Q: What does PBE0+D3(BJ) give for cubic BaSr₃Zr₄O₁₂ (Im3̄m) (remark: doubtful: it includes the strain energy of another functional's geometry)?
A: The E_mix (ref. BaZrO₃ and SrZrO₃, both Pm3̄m) is 0.747 meV per atom.

Task: estimate the MACE-MPA-0 (machine-learned potential) result for cubic BaSrZr₂O₆ (Fm3̄m) (remark: doubtful: the cell and its end members may not have kept one structure).
Answer: E_mix (ref. BaZrO₃ and SrZrO₃, both Pm3̄m) 2.072 meV per atom

Task: estimate the PBE0+D3(BJ) result for cubic Ba₃SrZr₄O₁₂ (Im3̄m) (remark: doubtful: it includes the strain energy of another functional's geometry).
Answer: E_mix (ref. BaZrO₃ and SrZrO₃, both Pm3̄m) 1.023 meV per atom